Simulation summary

Within hybrid DFT (HSE06), IrNiAg5 (Cm) is found to have an atomic volume of 15.9 Å3/atom.